RPBE on r2SCAN geometries predicts that Pd on Mo's site in Mo2N (I41/amd) (remark: not checked against measurements; the host's order may not be its lowest; the perfect host can distort, which makes this less sure; may not be converged with the cell's size) has a Pd impurity formation energy, referenced to bulk Pd and bulk Mo of 0.57 eV. r2SCAN meta-GGA gives a Mn<sub>Sc</sub> center in ScAl (#221) (chemical-potential range limited by precipitation of the pure elements or by vacancies forming spontaneously, without other compounds as competing phases) (remark: not checked against measurements) a solution energy of Mn under Sc-rich conditions, relative to bulk Mn of 0.70 eV and a solution energy of Mn under Al-rich conditions, relative to bulk Mn of -0.29 eV. r2SCAN+rVV10 on r2SCAN geometries gives an excess In atom in non-crystalline Ga<sub>2</sub>O<sub>3</sub> (q = +3 e, Fermi level in mid-gap, arithmetic mean over the global-minimum sites of the cells) (remark: not checked against measurements; a learned potential made the glass) a heat of solution relative to bulk In of -2.68 eV and a solution energy relative to a free indium atom of -5.33 eV. r2SCAN+rVV10 on r2SCAN geometries gives an excess Au atom in non-crystalline InGaZnO<sub>4</sub> (q = +2 e, Fermi level in mid-gap, arithmetic mean over the global-minimum sites of the cells) (remark: not checked against measurements; a learned potential made the glass; charge or spin leaves the guest in some cells) a heat of solution relative to bulk Au of 1.02 eV and a solution energy relative to a free gold atom of -2.80 eV. r2SCAN meta-GGA predicts that an extra Ni atom in amorphous GeO2 (charge +3, Fermi level at mid-gap, mean over cells' lowest sites) (remark: not checked against measurements; a learned potential made the glass; charge or spin leaves the guest in some cells; an electronic state is unsure) has a heat of solution relative to bulk Ni of 3.05 eV and a solution energy relative to a free nickel atom of -1.54 eV. optB86b-vdW on r2SCAN geometries gives a Pt<sub>Ir</sub> center in IrO<sub>2</sub> (#136) (chemical-potential range limited by precipitation of the pure elements or by vacancies forming spontaneously, without other compounds as competing phases) (remark: not checked against measurements) a solution energy of Pt under Ir-rich conditions, relative to bulk Pt of 1.11 eV and a solution energy of Pt under O-rich conditions, relative to bulk Pt of -1.72 eV. r2SCAN meta-GGA predicts that a Rh<sub>Ta</sub> center in TaB<sub>2</sub> (#191) (remark: not checked against measurements; the ideal crystal is unstable in this method) has a Rh impurity formation energy, referenced to bulk Rh and bulk Ta of 1.72 eV. r2SCAN meta-GGA predicts that an excess Li atom in non-crystalline Ta<sub>40</sub>W<sub>35</sub>Si<sub>25</sub> (largest interstitial voids as initial sites, relaxed, arithmetic mean over sites) (remark: not checked against measurements; a learned potential made the glass; the glass settled further at some sites) has a heat of solution relative to bulk Li of 0.86 eV. r2SCAN+rVV10 gives one HCl molecule in bond-switching model of amorphous SiO<sub>2</sub> at normal density (most favorable site in one cell, center to nearest glass atom 3.19 Å before insertion, shortest contact after insertion 1.95 Å for H–O) (remark: not checked against measurements; the glass is a bond-switching model) an incorporation energy relative to the isolated gas species (negative if bound) of -0.44 eV and a solution-energy zero-point correction ΔE<sub>ZPE</sub> of 0.05 eV. optB86b-vdW on r2SCAN geometries predicts that Mn on Ti's site in TiSi2 (Cmcm) (rich limits set by the pure elements or spontaneous vacancies, ignoring other compounds) (remark: not checked against measurements) has a solution energy of Mn under Ti-rich conditions, relative to bulk Mn of 2.07 eV and a solution energy of Mn under Si-rich conditions, relative to bulk Mn of 0.37 eV. optB86b-vdW on r2SCAN geometries predicts that an Ir<sub>Ru</sub> center in Ru<sub>2</sub>Al<sub>3</sub> (#139) (remark: not checked against measurements) has an Ir impurity formation energy, referenced to bulk Ir and bulk Ru of -0.69 eV. RPBE on r2SCAN geometries gives Ga on C's site in W2C (P-31m) (the lowest of the inequivalent sites) (remark: not checked against measurements) a solution energy of Ga relative to bulk Ga and diamond of 4.80 eV. r2SCAN+rVV10 on rescaled r2SCAN geometries gives the V_Ru–Ar complex in RuSi (#221) (Ar with 8 Si and 6 Ru neighbors, including vacancy formation, chemical potentials from gaseous Ar and pure Ru) (remark: not checked against measurements) an E<sub>sol</sub> (no ZPE) of 10.75 eV and an energy of solution corrected for zero-point vibrations using r2SCAN frequencies of 10.79 eV. PBEsol on r2SCAN geometries gives a Sb<sub>i</sub> center in TiC (#225) (remark: not checked against measurements; it pushes an atom of C off its site) a heat of solution of Sb from bulk antimony of 9.05 eV. PBEsol on r2SCAN geometries gives an excess Al atom in non-crystalline TaN (largest interstitial voids as initial sites, relaxed, arithmetic mean over sites) (remark: not checked against measurements; a learned potential made the glass; an estimate, as the glass settled further at some sites) a heat of solution relative to bulk Al of 0.31 eV. DD-PBE0 on r2SCAN geometries gives an extra Rh atom in amorphous HfAl2O5 (charge +1, Fermi level at mid-gap, mean over cells' lowest sites) (remark: not checked against measurements; a learned potential made the glass; the glass settled further in some cells) a solution energy relative to a free rhodium atom of -2.81 eV. optB86b-vdW on r2SCAN geometries predicts that a Cr<sub>Nb</sub> center in NbSi<sub>2</sub> (#180) (remark: not checked against measurements) has a Cr impurity formation energy, referenced to bulk Cr and bulk Nb of 1.31 eV. RPBE on r2SCAN geometries gives an Y<sub>Mo</sub> center in Mo<sub>3</sub>Si (#223) (remark: not checked against measurements) an Y impurity formation energy, referenced to bulk Y and bulk Mo of 1.72 eV. r2SCAN meta-GGA gives Sc on Si's site in NiSi2 (Fm-3m) (remark: not checked against measurements) a Sc impurity formation energy, referenced to bulk Sc and bulk Si of -0.68 eV. r2SCAN meta-GGA predicts that a La<sub>Ti</sub> center in Ti<sub>2</sub>CN (#141) (alloy with ordered site occupancies) (remark: not checked against measurements) has a La impurity formation energy, referenced to bulk La and bulk Ti of 6.25 eV. optB86b-vdW on r2SCAN geometries predicts that a Ga<sub>C</sub> center in MoC (#187) (remark: not checked against measurements) has a solution energy of Ga relative to bulk Ga and diamond of 4.83 eV. optB86b-vdW on r2SCAN geometries predicts that V on Mo's site in Mo3Al (Pm-3n) (rich limits set by the pure elements or spontaneous vacancies, ignoring other compounds) (remark: not checked against measurements) has a solution energy of V under Mo-rich conditions, relative to bulk V of -0.15 eV and a solution energy of V under Al-rich conditions, relative to bulk V of -0.45 eV. r2SCAN meta-GGA predicts that an excess Zn atom in non-crystalline Zn<sub>2</sub>SiO<sub>4</sub> (q = +2 e, Fermi level in mid-gap, arithmetic mean over the global-minimum sites of the cells) (remark: not checked against measurements; a learned potential made the glass) has a heat of solution relative to bulk Zn of -1.08 eV and a solution energy relative to a free zinc atom of -2.55 eV. optB86b-vdW on r2SCAN geometries gives a Mg<sub>Ni</sub> center in Ni<sub>2</sub>Si (#62) (lowest-energy inequivalent site) (remark: not checked against measurements) a Mg impurity formation energy, referenced to bulk Mg and bulk Ni of 1.15 eV. r2SCAN+rVV10 on rescaled r2SCAN geometries gives an Ar<sub>i</sub> center in Ti<sub>2</sub>AlC (#194) (ground-state site, Ar next to 2 Ti and 3 Al, Al displaced from lattice positions, reference Ar(g)) (remark: not checked against measurements) an E<sub>sol</sub> (no ZPE) of 5.66 eV and an energy of solution corrected for zero-point vibrations using r2SCAN frequencies of 5.71 eV. r2SCAN+rVV10 on r2SCAN geometries gives an excess Ni atom in non-crystalline Al<sub>2</sub>SiO<sub>5</sub> (q = -1 e, Fermi level in mid-gap, arithmetic mean over the global-minimum sites of the cells) (remark: not checked against measurements; a learned potential made the glass) a heat of solution relative to bulk Ni of 3.50 eV and a solution energy relative to a free nickel atom of -1.35 eV. optB86b-vdW on r2SCAN geometries gives a Mn<sub>Ta</sub> center in TaN (#189) (lowest-energy inequivalent site) (remark: not checked against measurements; may not be converged with the cell's size) a Mn impurity formation energy, referenced to bulk Mn and bulk Ta of 1.94 eV. r2SCAN meta-GGA gives a Bi<sub>V</sub> center in VN (#187) (chemical-potential range limited by precipitation of the pure elements or by vacancies forming spontaneously, without other compounds as competing phases) (remark: not checked against measurements) a solution energy of Bi under V-rich conditions, relative to bulk Bi of 9.87 eV and a solution energy of Bi under N-rich conditions, relative to bulk Bi of 7.16 eV. r2SCAN+rVV10 predicts that one N2 molecule in amorphous GeSe<sub>2</sub> network (most favorable site in one cell, center to nearest glass atom 1.89 Å before insertion, shortest contact after insertion 3.34 Å for N–Se) (remark: not checked against measurements; a learned potential made the glass; counted from a lower form of the glass) has an incorporation energy relative to the isolated gas species (negative if bound) of -0.19 eV and a solution-energy zero-point correction ΔE<sub>ZPE</sub> of 0.03 eV. optB86b-vdW on r2SCAN geometries predicts that a Ni<sub>Ti</sub> center in Ti (#194) (remark: not checked against measurements) has a heat of solution of Ni from bulk nickel of -0.14 eV. r2SCAN+rVV10 on r2SCAN geometries gives an extra Co atom in amorphous GeO2 (charge 0, mean over cells' lowest sites) (remark: not checked against measurements; a learned potential made the glass) a heat of solution relative to bulk Co of 0.55 eV and a solution energy relative to a free cobalt atom of -4.34 eV. PBEsol on r2SCAN geometries gives an Y<sub>Si</sub> center in IrSi (#62) (remark: not checked against measurements) an Y impurity formation energy, referenced to bulk Y and bulk Si of 1.88 eV.